{"compound": "ordered Rb1.5Na0.5USe3", "space_group": "C2/m, #12", "method": "r2SCAN+rVV10", "magnetic moment [μB/atom]": 0.3}
{"compound": "Au2GeTe2", "space_group": "P2_1/c, #14", "method": "r2SCAN+rVV10", "field gradient Vzz (Ge) [×10²¹ V/m²]": 8.43, "field gradient's asymmetry (Ge)": 0.86, "quadrupole coupling size (Ge) [MHz]": 39.9, "highest NQR line (Ge) [MHz]": 6.24}
{"compound": "Pb3Se2O6I2", "space_group": "C2/c, #15", "method": "r2SCAN shifted to the HSE06 gap with spin–orbit coupling", "refractive index at 589 nm (at 36° from a)": 2.24, "refractive index at 589 nm (along b)": 2.45, "refractive index at 589 nm (at 40° from c)": 2.56}
{"compound": "AlRhIrO6", "space_group": "P-31c", "method": "HSE06", "calculated gap of one spin [eV]": 3.19}
{"compound": "NpI2F", "space_group": "R3m, #160", "method": "r2SCAN+rVV10", "energy above hull [meV/atom]": 0.0, "cohesive energy [eV/atom]": 4.56, "density [g/cm³]": 7.01, "formation energy with spin-orbit coupling [eV/atom]": -2.314}
{"compound": "IrSi3P3", "space_group": "P21", "method": "r2SCAN", "cohesive energy with spin-orbit coupling [eV/atom]": 4.85}
{"compound": "CaPdP (calcium palladium phosphide)", "space_group": "Pmc2_1, #26", "method": "r2SCAN", "elastic constant (C44) [GPa]": 65.7, "elastic constant (C55) [GPa]": 34.1, "elastic constant (C66) [GPa]": 23.2}
{"compound": "Lu5Re2O12 (lutetium rhenium oxide)", "space_group": "C2/m, #12", "method": "r2SCAN", "electron density of states mass [m_e]": 1.6, "effective density of conduction states at 300 K [per cm³]": 4.8e+19, "distance to the next conduction band of its spin [eV]": 0.60, "hole mass [m_e]": 2.0, "hole density of states mass [m_e]": 3.9, "effective density of valence states at 300 K [per cm³]": 1.9e+20}